DFT results

| Formula | Space group | System | expt. | Theory | Remark | Result |
|---|---|---|---|---|---|---|
| tetragonal Y₂SbTe(110) surface | P4/mmm | - | - | r2SCAN | - | surface energy 0.5 J/m2 |
| cubic Y₂OsHg intermetallic | Fm-3m | (111)-oriented surface | - | r2SCAN+rVV10 | - | surface energy 1.4 J/m2 |
| tetragonal lanthanum platinum germanide (LaPt₂Ge₂) | I4/mmm | - | - | r2SCAN | - | formation energy -0.9 eV/atom |
| PdPb2 | Fm-3m | (331) surface | - | r2SCAN+rVV10 | - | work function 4.1 eV |
| Pd2In3Sn | Pn-3m | - | - | r2SCAN | - | net magnetic moment 0.0 μB/atom |
| tetragonal cesium barium niobium oxide (CsBa₂NbO₅) | I4/mcm | - | - | r2SCAN | - | density 5.41 g/cm³; energy above competing phases 100 meV/atom; cohesive energy 5.59 eV/atom |
| nitratine (NaNO3) | R-3c | - | formation enthalpy -467 kJ/mol (298 K) | r2SCAN | - | formation energy -1.0 eV/atom |
| tetragonal GeS₂ | P4₂/nmc | - | GeS2 (phase not stated): band gap 3.4 eV | HSE06 | - | computed band gap 2.3 eV |
| YNi3 | R-3m | - | saturation moment per atom 0.03 μB (magnetic measurement) | r2SCAN | - | net magnetic moment 0.2 μB/atom |
| 20 µm, 2×10¹⁵ cm⁻³ doped 3C-BP drift region | - | - | - | Quantum ESPRESSO (PBE) | - | breakdown voltage 489 V; electrons' drift velocity at breakdown 1.34 10⁷ cm/s; holes' ionisation threshold 2.90 eV |
| Al–0.11% Ca with a grain size of 200 nm and Σ5(310) grain boundaries | - | - | - | Our DFT code (PBE) with saddles | - | activation energy of the metal in the covered boundary 1.06 eV; solute left in the grains 0.046 at%; segregation energy -1.43 eV; log10 of the lifetime in hours 3.53 |
| orthorhombic BaAu intermetallic | Pnma | - | - | PBE | - | density 8.12 g/cm³; energy above competing phases -48 meV/atom; cohesive energy 3.21 eV/atom; states at Fermi level 0.65 per eV per atom |
| hexagonal praseodymium nickel mercury hydride (PrNiHgH₂) | P6₃/mmc | (10-11)-oriented surface, non-spin-polarized | - | r2SCAN | - | surface energy 1.1 J/m2 |
| monoclinic magnesium rhodium fluoride (MgRhF₅) | C2/c | - | - | r2SCAN | - | volume 12 Å³/atom |
| trigonal Nd₂TeS₂ | P-3m1 | - | - | r2SCAN+rVV10 | 4f moments left out | net magnetic moment 0.0 μB/atom |
| AlGaP2 on Ge at −1% strain, cation first | - | - | - | PBEsol | - | size of the barrier's strain 3.01 % |